Computed values

| Compound | Space group | Theory | Remark | Result |
|---|---|---|---|---|
| FeMoPSb | Pm | revPBE | - | density of states within about 0.2 eV of the Fermi level 0.751 states/eV per atom; spin polarisation near the Fermi level -17.44 %; largest spin moment on one atom 1.128 μB |
| Mo4SSe7 | P3m1 | r2SCAN+D3(BJ) | - | volume 20 Å³ per atom |
| MnCoPtNi | Pmmm | MS2 | doubtful: it includes the strain energy of another functional's geometry | formation energy -0.2 eV per atom |
| GaAlN2 | R-3m | PBE | - | calculated band gap 2.4 eV |